Crystal, Symmetry, Case, measured, Theory, Electron affinity [eV]
orthorhombic Cd3SSe2, Imm2, "(100) surface, 6.5 Å thin film", -, PBEsol, 4.2
zinc-blende InSb, F-43m, "(110) surface, 6.9 Å film", "electron affinity = 4.59 eV (single crystal, (110) face, photoelectric threshold minus gap)", revPBE, 4.1